Computed values

## ZrIn₂Si₃O₉ (P6₃/m)
DFT-HSE06 results
calculated band gap: 3.58 eV

## W₄Rb₂O₁₃ (P1)
DFT-HSE06 results
calculated band gap: 3.19 eV

## InNaSeS (R3m)
DFT-HSE06 results
calculated band gap: 2.12 eV

## ScSbTe (P4/nmm)
r2SCAN+rVV10 results
calculated band gap: 0.00 eV

## Pb₅Te₄Se (R-3m)
DFT-HSE06 results
calculated band gap: 1.03 eV

## SrLiSb (P6₃/mmc)
DFT-HSE06 results
calculated band gap: 1.36 eV

## Se₅S (C2/c)
DFT-HSE06 results
calculated band gap: 0.33 eV

## IrO₂Cl (Cmcm)
DFT-r2SCAN results
calculated band gap: 0.00 eV

## ScSO₄Cl (Pnma)
DFT-HSE06 results
calculated band gap: 5.89 eV

## Ti₂HgSi₂N₅ (R-3m)
DFT-PBEsol results
calculated band gap: 0.00 eV

## RaHfN2 (P4/nmm)
DFT-r2SCAN results
calculated band gap: 1.42 eV

## Sm₂VO₈P (I-4m2)
DFT-r2SCAN results
remark: 4f levels left out
calculated band gap: 3.43 eV

## CsSn2F5 (Fmm2)
DFT-HSE06 results
calculated band gap: 4.49 eV

## YKTe₂ (R-3m)
G0W0 with spin-orbit coupling results
calculated band gap: 2.35 eV

## LiNaTe (P4/nmm)
DFT-HSE06 results
calculated band gap: 3.12 eV

## Na₂SbH (Cmcm)
G0W0 with spin-orbit coupling results
calculated band gap: 2.32 eV

## CsSbO₃ (R-3)
DFT-HSE06 results
calculated band gap: 4.38 eV

## HfRb₂P₂ (Ibam)
DFT-r2SCAN results
calculated band gap: 1.13 eV

## KI3Cl2 (P21/m)
r2SCAN+rVV10 results
calculated band gap: 2.06 eV

## SnCsSe₃ (P-1)
DFT-HSE06 results
calculated band gap: 1.89 eV

## KGe₂I₅ (I4/mcm)
r2SCAN+rVV10 results
calculated band gap: 1.23 eV

## SnSr₂Se₃ (Imm2)
DFT-HSE06 results
calculated band gap: 1.07 eV

## Mg3CdO4 (Cmmm)
DFT-HSE06 results
calculated band gap: 4.02 eV

## BeKBr₃ (Immm)
DFT-HSE06 results
calculated band gap: 5.48 eV